DFT results

Rb2CdFCl3 (Immm) by SevenNet-l3i5 (machine-learned potential) => E_f -1.88 eV atom⁻¹
Mg2SiGeO6 (R3) by rigid-ion Morse (force field) => ΘD (elastic) 714.0 K